HSE06 predicts that a (11-20)-oriented film of SnSc₂N (about 10 Å thick (on the ordered crystal's own axes), with Lu for the outermost Sc) has a density of states within about 0.2 eV of the Fermi level of 0.368 states/eV per atom.
MACE-MPA-0+D3(BJ) (machine-learned potential) gives B-Ta₂O₅ a formation energy of -3.03 eV per atom. Measurements on Ta2O5 (phase not stated) find a formation enthalpy of -488.8 kcal/mol (298 K, combustion calorimetry).
HSE12s predicts that Mg2Ir2Al (Immm) has a calculated band gap of 0.00 eV.
r2SCAN gives a neutral vacant iridium site in Ir₄LaB₄ (#86) (36-atom cell, from the pure elements) a formation energy of 2.51 eV.
PBEsol gives a (10-10)-oriented Zn₃Cu₂AuHf₃ surface (#189) (6.0 Å film) a surface energy of 2.39 J/m².
SevenNet-0 (machine-learned potential) predicts that TaTiAlO₆ (#102) has a volume of 10.6 Å³ per atom.
r²SCAN+SOC predicts that gold-site silver in Bi₃Au₂ (#194) (1 in 12) has a density of states within about 0.4 eV of the Fermi level of 0.412 states/eV per atom.
PBEsol gives antimony-site silicon in Ni₉Ti₂Sb (#123) (1 in 4) a density of states within about 0.4 eV of the Fermi level of 0.446 states/eV per atom.
mBEEF gives a neutral Pt interstitial in Sn2Pt3S3Se7 (P3m1) (45-atom cell) (remark: doubtful: the cells may differ in a second way, such as a distortion that only some of them made, so their differences needn't come from the stated change) a density of states within about 0.4 eV of the Fermi level of 0.175 states/eV per atom.
r2SCAN gives P substituting for C (site 2 of 4) in SnSi5C6 (R3) (1 in 24) a lattice constant a of 5.505 Å, a lattice constant c of 15.69 Å, a mean distance from the doped site to its 4 nearest neighbours of 2.201 Å and a change in volume per atom of 2.439 %.
r2SCAN predicts that a neutral K vacancy in KCuC2 (P42/mmc) (32-atom cell) has a net spin moment of the cell of 1 μB and a largest spin moment on one atom of 0.074 μB.
HISS gives zinc-site mercury in ZnCdTe₂ (#156) (1 in 9) a calculated widest gap near the Fermi level of 1.873 eV and a calculated gap between filled and empty levels of 1.873 eV.
PBEsol gives CaSc2Pd2 (P4/mbm) a lowest optical phonon at the zone centre (negative if imaginary) of 69.52 cm⁻¹.
r2SCAN gives NbZrTe₄ (#12) (remark: doubtful: it includes the strain energy of another functional's geometry) a formation energy of -0.75 eV per atom.
r²SCAN+rVV10 gives the (100) surface of YCoSn (Pnma) (7.2 Å film) a surface energy of 1.64 J/m².
PBEsol predicts that a neutral vacant sodium site (6-fold site) in InNa₃P₂O₈ (#12) (42-atom cell, from the pure elements) has a formation energy of 4.65 eV.